Computed values

Measurements on InSe (layered) find a smallest direct gap of 1.42 eV (optical). monoclinic InSe was studied in LDA, where its calculated smallest direct gap equals 0.953 eV.
Within PBE+U, Gd3Fe3Pb4 in I-43d is found to have a volume of 25 Å³ per atom.
In the lab, unstrained KF (rock salt, Fm-3m) shows a band gap of 10.8 eV (mostly low-temperature values). Within GW (G₀W₀@PBEsol), KF in Fm-3m (+3.6% (111) biaxial strain) is found to have a calculated smallest direct gap of 9.291 eV.
La2GeSiO7 in Cm was studied in GGA-PBE, where its volume equals 16 Å³ per atom.
Cs2AgSbBr6 in P4/mmm (at p = 6 GPa) was studied in GGA-PBE, where its volume equals 31 Å³ per atom.
α-Mg ((10-10) in-plane biaxial strain of +3%, no out-of-plane cell relaxation) was studied in r²SCAN, where its lowest optical phonon at the zone centre (negative if imaginary) equals 120.7 cm⁻¹.
Na2BiSbO4 in C2 (C2 order with 67% unlike pairs) was studied in LAK (remark: doubtful: it includes the strain energy of another functional's geometry), where its formation energy equals -1.6 eV per atom.
In the lab, unstrained Si (phase not stated) shows a density of 2.33 g/cm³ (77 K). In the lab, unstrained Si (δ-Si, α-La type, P63/mmc) shows a = 3.8, c = 6.28 Å (decompressed from β-Si). Within GGA-PBEsol, hexagonal diamond Si (uniaxial [1-100] strain of -1.2%) is found to have a lattice constant a of 3.795 Å, a lattice constant c of 6.336 Å, a density of 2.343 g/cm³, a mean distance to the nearest neighbour of 2.336 Å, a shortest distance from Si to its first shell of neighbours of 2.336 Å and a longest distance from Si to its first shell of neighbours of 2.364 Å.
Within GGA-PBE, Sr2ScTaO6 in C2/c is found to have a mean electron effective mass of 0.68 electron masses.
Co7Pd3 in P3m1 (uniaxial [1-100] strain of -1%) was studied in GGA-PBE, where its lattice constant a equals 2.606 Å, its lattice constant c equals 20.88 Å, its density equals 9.826 g/cm³, its mean distance to the nearest neighbour equals 2.502 Å, its shortest distance from Co to its first shell of neighbours equals 2.422 Å and its longest distance from Co to its first shell of neighbours equals 2.673 Å.
Cu2Sc3GaO8 in R-3m (+3% biaxial strain in the (11-20) plane) was studied in HSE, where its net magnetic moment equals 0.1 μB per atom.
PdCu2 in P-3m1 was studied in GGA-PBEsol, where its volume equals 13 Å³ per atom.
ordered In0.5Al0.5AsN2 in P3m1 was studied in PBEsol+SOC, where its density of states within about 0.2 eV of the Fermi level equals 0.118 states/eV per atom.
GeSi3O8 in C2/m was studied in revPBE, where its calculated band gap equals 4.0 eV.
Within GGA-PBEsol, WCo3PtFe3 in P-4m2 is found to have a density of 12.81 g/cm³, a mean distance to the nearest neighbour of 2.532 Å, a lattice constant a of 3.581 Å, a lattice constant c of 7.313 Å and a mean distance from the Fe site to its 12 nearest neighbours of 2.555 Å.
FeCoPdNi in Pmmm was studied in GGA-PBEsol, where its density of states within about 0.2 eV of the Fermi level equals 0.746 states/eV per atom, its mean Fermi velocity equals 3.537 10⁵ m/s, its spin polarisation near the Fermi level equals -57.94 % and its largest spin moment on one atom equals 2.835 μB.